Calculations on polar orthorhombic (Pca21) HfO2 with Sc on 3.12% of the cation sites and P on 3.12% of the cation sites (stress-free, one quasi-random Hf30ScPO64 cell, single domain, axis 1 the long one and 3 along the polarization as counted from fluorite) with r2SCAN+rVV10 (remark: not checked against measurements) yield an elastic constant C44 of 91 GPa, an elastic constant C55 of 86 GPa and an elastic constant C66 of 125 GPa. With LDA, we obtain for Sr-doped, O-deficient Pca2_1 ZrO2 with Sr on 3.12% of cation sites and O vacancies on 1.56% (charge-compensating) plus 1.56% (uncompensated) of the O sites (at zero stress, single quasirandom Zr31SrO62 supercell without domain walls, tensor axes: 1 long axis, 3 along P (P = 0 in fluorite)) (remark: not checked against measurements) an elastic constant C44 of 81 GPa, an elastic constant C55 of 84 GPa and an elastic constant C66 of 112 GPa. Calculations on polar o-HfO2 co-doped with cation-site Y (6.25%) and anion-site H (3.12%) (at zero stress, single quasirandom Hf30Y2O62H2 supercell without domain walls, tensor axes: 1 long axis, 3 along P (P = 0 in fluorite)) with r2SCAN+rVV10 (remark: not checked against measurements) yield an elastic constant C44 of 95 GPa, an elastic constant C55 of 92 GPa and an elastic constant C66 of 131 GPa. Calculations on polar orthorhombic (Pca21) ZrO2 with Sr on 6.25% of the cation sites and Nb on 12.5% of the cation sites (stress-free, one quasi-random Zr26Nb4Sr2O64 cell, single domain, axis 1 the long one and 3 along the polarization as counted from fluorite) with HSE (remark: not checked against measurements) yield an elastic constant C44 of 74 GPa, an elastic constant C55 of 53 GPa and an elastic constant C66 of 92 GPa. With r2SCAN+rVV10, we obtain for polar o-Hf0.5Zr0.5O2 co-doped with cation-site Y (3.12%) and anion-site F (1.56%) (at zero stress, single quasirandom Zr16Hf15YO63F supercell without domain walls, tensor axes: 1 long axis, 3 along P (P = 0 in fluorite)) (remark: not checked against measurements) an elastic constant C44 of 91 GPa, an elastic constant C55 of 92 GPa and an elastic constant C66 of 130 GPa. Calculations on polar orthorhombic (Pca21) HfO2 with Ba on 6.25% of the cation sites and compensating vacancies on 3.12% of the O sites ((111) film at -2% biaxial strain, one quasi-random Hf30Ba2O62 cell, single domain, axis 1 the long one and 3 along the polarization as counted from fluorite) with r2SCAN+rVV10 (remark: not checked against measurements) yield an elastic constant C44 of 96 GPa, an elastic constant C55 of 90 GPa and an elastic constant C66 of 118 GPa. Calculations on polar o-ZrO2 co-doped with cation-site Y (3.12%) and anion-site Cl (1.56%) (at zero stress, single quasirandom Zr31YO63Cl supercell without domain walls, tensor axes: 1 long axis, 3 along P (P = 0 in fluorite)) with LDA (remark: not checked against measurements) yield an elastic constant C44 of 85 GPa, an elastic constant C55 of 91 GPa and an elastic constant C66 of 125 GPa.